tantalum aluminum carbide (Ta<sub>2</sub>AlC) (P6<sub>3</sub>/mmc), N bound to the Al vacancy, N with 3 Al and 2 Ta neighbors, including Al vacancy formation, chemical potentials from gaseous N<sub>2</sub> for N and the pure element for Al by PBEsol on rescaled r²SCAN geometries (remark: not checked against measurements; a site further from the vacancy may bind it more) → heat of solution without zero-point correction 1.54 eV, solution energy with zero-point vibrational energy (ZPVE) evaluated at the r2SCAN level 1.57 eV
Ta2C (P-3m1), Ga on Ta's site, rich limits set by the pure elements or spontaneous vacancies, ignoring other compounds by optB86b-vdW on r²SCAN geometries (remark: not checked against measurements) → heat of solution of bulk gallium at the Ta-rich limit 2.70 eV, heat of solution of bulk gallium at the C-rich limit 1.70 eV